DFT results

crystal & symmetry & case & theory & E$_{f}$ [eV per atom] \\
\hline
Ni$_{4}$Sb$_{3}$Te$_{3}$ & Pm & - & r2SCAN & -0.23 \\
Lu$_{3}$Zr & I4/mmm & - & PBE & 0.07 \\
Sr6Ni4Ga2O17 & C2221 & no spin & r2SCAN+U & -2.08 \\
Cu$_{2}$ScLa & P4/mmm, No. 123 & - & r2SCAN & -0.17 \\